{"formula": "adsorbate-free Rh(111)", "case": "C atom (bonded to 3 H and N) of intact adsorbed HNEtMe, coverage 1.01 per nm²", "xc": "RPBE ΔSCF on r2SCAN+rVV10 geometries", "remark": "not checked against measurements", "core-level C 1s binding-energy shift (relative to C bonded to 3 H and N in gaseous HNEtMe, after adding the adsorbate-free surface's work function) [eV]": -0.76}
{"formula": "OH-terminated amorphous InGaZnO4 (6.9 OH nm⁻²)", "case": "C atom (in C8H18N2W; bonded to N and 3 C; one of 2 alike) of the adsorbed product of the step O-H* + O-W(NtBu)2(NMe2)* → (O)2W(NtBu)2* + HNMe2 (earlier: W(NtBu)2(NMe2)2 binds at O-H and loses NMe2 as HNMe2), coverage 0.86 per nm²", "xc": "PBEsol ΔSCF on r2SCAN+rVV10 geometries", "remark": "not checked against measurements; one small patch, and a learned potential made the glass; the surface is metastable, as it has a lower form; the product may have lower forms", "core-level C 1s binding-energy shift (relative to C bonded to N and 3 C in gaseous W(NtBu)2(NMe2)2) [eV]": -0.27}
{"formula": "a-Al2O3 with F coverage of 7.2 nm⁻²", "case": "C atom (bonded to 2 C and F; one of 2 alike) of intact adsorbed hexafluorobutadiene, coverage 0.90 per nm²", "xc": "r2SCAN ΔSCF on r2SCAN+rVV10 geometries", "remark": "not checked against measurements; one small patch, and a learned potential made the glass; the surface is metastable, as it has a lower form", "ΔEB(C 1s) relative to C(2 C, F) in gaseous C4F6 [eV]": 0.19, "initial-state part of the C 1s shift (relative to C bonded to 2 C and F in gaseous C4F6) [eV]": 1.01, "final-state (screening) part of the C 1s shift (relative to C bonded to 2 C and F in gaseous C4F6) [eV]": -0.82}
{"formula": "H-terminated Ge(100)-(2×1) (one H per dimer atom)", "case": "C atom (in C2H6Ga; bonded to 3 H and Ga; one of 2 alike) of the adsorbed product of the step Ge-H* + GaMe3 → Ge-GaMe2* + CH4, coverage 0.78 per nm²", "xc": "r2SCAN ΔSCF on r2SCAN+rVV10 geometries", "remark": "not checked against measurements; the product may have lower forms", "C 1s core-level shift (CLS) referenced to C with 3 H and one Ga as bonded neighbors in the free TMGa molecule [eV]": -1.17, "C 1s initial-state shift with respect to C bound to 3 H and Ga in the gas-phase GaMe3 molecule [eV]": 0.62, "screening (final-state) component of the C 1s XPS shift relative to C bonded to 3 H and Ga in free Ga(CH3)3 molecules [eV]": -1.79}
{"formula": "a-SiO2 with F coverage of 4.1 nm⁻²", "case": "C atom (bonded to 2 H and 2 C) of intact adsorbed (3-aminopropyl)triethoxysilane, coverage 0.69 per nm²", "xc": "r2SCAN ΔSCF on r2SCAN+rVV10 geometries", "remark": "not checked against measurements; one small patch, and a learned potential made the glass; the surface is metastable, as it has a lower form", "core-level C 1s binding-energy shift (relative to C bonded to 2 H and 2 C in gaseous APTES) [eV]": 0.53, "initial-state part of the C 1s shift (relative to C bonded to 2 H and 2 C in gaseous APTES) [eV]": 1.37, "final-state (screening) part of the C 1s shift (relative to C bonded to 2 H and 2 C in gaseous APTES) [eV]": -0.84}
{"formula": "CoSi2(111) without adsorbates, its outer trilayer consisting of one Co plane between two Si planes", "case": "C atom (bonded to 3 H and In; one of 3 alike) of intact adsorbed InMe3, coverage 0.91 per nm²", "xc": "RPBE ΔSCF on r2SCAN+rVV10 geometries", "remark": "not checked against measurements; at best metastable, as a reacted form is lower", "ΔBE(C 1s) vs. C bonded to 3 H and In in InMe3(g) (adsorbate-free surface work function added) [eV]": -2.27}
{"formula": "hydroxylated (001) surface of anatase TiO2 with 4.7 terminal OH groups per nm²", "case": "C atom (bonded to 3 H and C) of intact adsorbed MeCHO, coverage 0.78 per nm²", "xc": "r2SCAN ΔSCF on r2SCAN+rVV10 geometries", "remark": "not checked against measurements; the real surface's full reconstruction is left out; at best metastable, as a reacted form is lower", "core-level C 1s binding-energy shift (relative to C bonded to 3 H and C in gaseous MeCHO) [eV]": -0.23, "initial-state part of the C 1s shift (relative to C bonded to 3 H and C in gaseous MeCHO) [eV]": 0.96, "final-state (screening) part of the C 1s shift (relative to C bonded to 3 H and C in gaseous MeCHO) [eV]": -1.19}
{"formula": "hydroxylated wurtzite ZnO(0001) surface with 5.6 OH per nm² in bridge sites", "case": "C atom (in C2H5OZn; bonded to 3 H and C) of the adsorbed product of the step O-ZnEt* + N2O → O-Zn(OEt)* + N2 (earlier: ZnEt2 binds at O-H and loses Et as C2H6), coverage 0.92 per nm²", "xc": "HSE06 ΔSCF on r2SCAN+rVV10 geometries", "remark": "not checked against measurements; the slab has an unscreened polarization field; the product may have lower forms", "C 1s BE shift relative to C bonded to 3 H and C in isolated gas-phase DEZ [eV]": -2.36}
{"formula": "Si0.5Ge0.5(100)-(2×1):H with one H per dimer atom", "case": "C atom (in C9H17N2Zr; bonded to 3 H and N; one of 4 alike) of the adsorbed product of the step Si-H* + ZrCp(NMe2)3 → Si-Zr(C5H5)(NMe2)2* + HNMe2, coverage 0.82 per nm²", "xc": "r2SCAN ΔSCF on r2SCAN+rVV10 geometries", "remark": "not checked against measurements; one random arrangement of the alloy; the product may have lower forms", "C 1s BE shift vs. C bonded to 3 H and N in ZrCp(NMe2)3(g) [eV]": -0.36, "initial-state part of the C 1s shift (relative to C bonded to 3 H and N in gaseous ZrCp(NMe2)3) [eV]": 0.94, "ΔBE_fs of C 1s referenced to C bonded to 3 H and N in gaseous ZrCp(NMe2)3 [eV]": -1.30}
{"formula": "SiO2 on (1-100)-oriented SiC (4H polytype)", "case": "C atom (bonded to 3 Si at 1.78 to 1.79 Å; 3.4 Å from the defect's centre; 1.2 Å into the 4H-SiC from the interface) at interstitial C (charge -1; spin moment 1 μB; 1.2 Å into the amorphous SiO2 from the interface) in a stack", "xc": "r2SCAN ΔSCF on HSE06 geometries", "remark": "atoms' shifts narrowly missed their lab check; one small model of the interface; the mean of any spin-split line", "XPS binding-energy shift of C 1s from the same atom's defect-free value [eV]": -3.82}
{"formula": "a-Si3N4 with 4.3 NH2 sites and 4.3 NH sites per nm² of surface", "case": "C atom (in C6H18HfN3; bonded to 3 H and N; one of 6 alike) of the adsorbed product of the step N-H* + Hf(NMe2)4 → N-Hf(NMe2)3* + HNMe2, coverage 0.86 per nm²", "xc": "PBEsol ΔSCF on r2SCAN+rVV10 geometries", "remark": "not checked against measurements; one small patch, and a learned potential made the glass; the surface is metastable, as it has a lower form; the product may have lower forms", "carbon 1s core-electron binding-energy shift relative to C bonded to 3 H and N in gaseous Hf(NMe2)4, averaged over 8 such atoms [eV]": -0.99}
{"formula": "adsorbate-free Pt(111)", "case": "C atom (in C2H5; bonded to 3 H and C; one of 2 alike) of reacted AlEt3 (split into C2H5Al (on Pt) and 2 × C2H5 (on Pt)), coverage 0.94 per nm²", "xc": "PBEsol ΔSCF on r2SCAN+rVV10 geometries", "remark": "not checked against measurements; other products may be lower", "core-level C 1s binding-energy shift (relative to C bonded to 3 H and C in gaseous AlEt3, after adding the adsorbate-free surface's work function) [eV]": -0.91}
{"formula": "adsorbate-free Mo(110)", "case": "C atom (bonded to 3 C and Ru; one of 2 alike) of intact adsorbed (2,4-dimethylpentadienyl)(ethylcyclopentadienyl)ruthenium, coverage 0.89 per nm²", "xc": "r2SCAN ΔSCF on r2SCAN+rVV10 geometries", "remark": "not checked against measurements; partly dissociated, with a bond stretched by over 18%", "core-level C 1s binding-energy shift (relative to C bonded to 3 C and Ru in gaseous Ru(EtCp)(dmpd), a mean over 2 such atoms, after adding the adsorbate-free surface's work function) [eV]": -0.66, "initial-state part of the C 1s shift (relative to C bonded to 3 C and Ru in gaseous Ru(EtCp)(dmpd), a mean over 2 such atoms, after adding the adsorbate-free surface's work function) [eV]": 1.52, "final-state (screening) part of the C 1s shift (relative to C bonded to 3 C and Ru in gaseous Ru(EtCp)(dmpd), a mean over 2 such atoms, after adding the adsorbate-free surface's work function) [eV]": -2.18}
{"formula": "bare (10-10) face of AlN", "case": "C atom (in C2H5Zn; bonded to 2 H, C and Zn) of the adsorbed product of the step ZnEt2 → ZnEt* + Et*, coverage 1.08 per nm²", "xc": "r2SCAN ΔSCF on r2SCAN+rVV10 geometries", "remark": "not checked against measurements; the product may have lower forms", "C 1s binding energy shift referenced to C bonded to 2 H, C and Zn in gaseous diethylzinc [eV]": -0.25, "initial-state contribution to the C 1s core-level shift relative to C bonded to 2 H, C and Zn in gas-phase ZnEt2 [eV]": 1.00, "final-state (screening) part of the C 1s shift (relative to C bonded to 2 H, C and Zn in gaseous ZnEt2) [eV]": -1.25}
{"formula": "bare m-HfO2(-111) surface", "case": "C atom (bonded to 2 C and 2 Co) of intact adsorbed dicobalt hexacarbonyl tert-butylacetylene, coverage 0.76 per nm²", "xc": "r2SCAN ΔSCF on r2SCAN+rVV10 geometries", "remark": "not checked against measurements; at best metastable, as a reacted form is lower; less sure, as electrons probably drifted into a level that the hole pulls down", "core-level C 1s binding-energy shift (relative to C bonded to 2 C and 2 Co in gaseous CCTBA) [eV]": -1.17, "final-state (screening) part of the C 1s shift (relative to C bonded to 2 C and 2 Co in gaseous CCTBA) [eV]": -0.89}
{"formula": "bare monoclinic ZrO2(001)", "case": "C atom (in CH3O; bonded to 3 H and O) of reacted MeOH (split into CH3O (on Zr) and H (on O)), coverage 0.93 per nm²", "xc": "HSE06 ΔSCF on r2SCAN+rVV10 geometries", "remark": "not checked against measurements; the surface is metastable, as it has a lower form; other products may be lower", "shift in carbon 1s binding energy from that of C bonded to 3 H and O in methanol vapor [eV]": -0.78}